Computed values

Within DFT (r2SCAN), Pd2PtCuHg2 (space group P4mm) is found to have a volume of 16.1 Å³/atom. Within DFT (r2SCAN), WMo (space group Fd-3m) is found to have a formation energy of 0.00 eV/atom. Within DFT (r2SCAN), Mo4MnFe3Si4 (space group No. 6) is found to have a largest atomic moment of 2.83 μB, a magnetisation of 0.00 T, a size of the spin polarisation at Fermi level of 0.00 % and a lead of parallel spins over the best other order of -39 meV per magnetic atom. ZrMoO5 (space group No. 19) was studied in r²SCAN+rVV10, where its density equals 4.86 g/cm³, its energy above competing phases equals 76 meV/atom and its cohesive energy equals 6.50 eV/atom. Within DFT (r2SCAN), ScNb3Mn4Be4 (space group Pmm2) is found to have a formation energy of -0.09 eV/atom. Within r²SCAN+DMFT at 600 K with a fixed double counting, ScNbFe2SiP (space group No. 129) (double counting: fixed, bands: r2scan, kelvin: 600) is found to have a magnetic ions' share of the states at the poorer edge of the gap by DMFT, taken as 0 if there is no gap or a wide band sets it of 0.00 %. Lu2VO5 (space group No. 62) was studied in PET-OMat, harmonic, on a structure that the potential relaxed and DFT didn't, where its lowest optical phonon at Γ (negative if imaginary) by a learned potential equals 69 cm⁻¹, its highest phonon at Γ without the LO shift by a learned potential equals 882 cm⁻¹, its lowest phonon among the waves that double the cell (negative if imaginary) by a learned potential equals 40 cm⁻¹, its most imaginary phonon (negative, or 0 if there is none) by a learned potential equals 0 cm⁻¹, its top of the phonon spectrum by a learned potential equals 882 cm⁻¹ and its mean phonon frequency by a learned potential equals 341 cm⁻¹. Cu4Bi2O (space group No. 1) was studied in r²SCAN+rVV10, where its energy above competing phases equals 53 meV/atom. Within r²SCAN+rVV10, MnZn2Ga2P4 (space group No. 160) is found to have a calculated least direct gap of 0.62 eV. CuGa3O5 (space group P21/m) was studied in DFT (r2SCAN), where its formation energy equals -1.82 eV/atom. Within r²SCAN+U, CuCrTiO4 (space group C2221) is found to have a largest atomic moment of 2.40 μB and a magnetisation of 0.48 T. the Rb3Cu2O5 (041) surface (space group No. 63) was studied in DFT (r2SCAN), where its surface energy equals 0.22 J/m2.